Calculated properties

hexagonal La3PdSn3Ge2 [P-62m] by DFT (r2SCAN) => density of states within about 0.2 eV of the Fermi energy 0.535 states/eV per atom
Y3Pd2Mg [P4/mmm] by SevenNet-l3i5 (machine-learned potential) => average volume per atom 23.6 Å3/atom